DFT results

monoclinic Ac4IrCSeI (#12) by r²SCAN (remark: the magnetic order is undecided) -> magnetic moment per atom 0.04 μB per atom
orthorhombic Cs2SrO2 (#60), temperature: 300 by Boltzmann equation in PET-MAD, on a structure that the potential relaxed and DFT didn't -> Tr(κL)/3 at 300 K (BTE, ML interatomic potential) 1.22 W/m-K, BTE-calculated κ_latt in the direction of easiest heat flow at 300 K (ML interatomic potential) 1.96 W/m-K, lowest directional lattice thermal conductivity at 300 K from the Boltzmann transport equation with a machine-learning interatomic potential 0.79 W/m-K, ratio of κL along the most conductive direction to that along the least conductive at 300 K (Boltzmann transport, ML interatomic potential) 2.48, MLIP-BTE average κ_lat at 300 K with no isotope scattering 1.22 W/m-K, mean ratio of phonon linewidth to phonon frequency at 300 K from the Boltzmann equation with MLIP force constants 5.00 %
monoclinic Zn2Sn3O8 (#12) by r²SCAN -> density ρ 6.36 g/cm3, formation energy ΔEcp relative to the most competing phases 84 meV atom⁻¹, cohesive energy (E_coh) 4.44 eV/atom
CsBa2Pd2Si15 (R3) by r²SCAN -> shear modulus 34 GPa, modulus of elasticity in tension 90 GPa
monoclinic Fe4Ga11Ge (#10) by r²SCAN -> bulk modulus B0 112 GPa
YZrN2 (Fd-3m) by r2SCAN, from the optical spectrum -> plasma frequency ωp of the free electrons 5.52 eV
ErNiO3 perovskite (#14) by r2SCAN+U (remark: 4f moments left out) -> maximum local magnetic moment 1.48 μB, saturation magnetization 0.22 T, magnetic energy difference ΔE = E_other − EFM (lowest-energy other order) 26 meV per magnetic atom
orthorhombic Ta2W3Si10 (#66) by r²SCAN -> ΔHf -0.32 eV/atom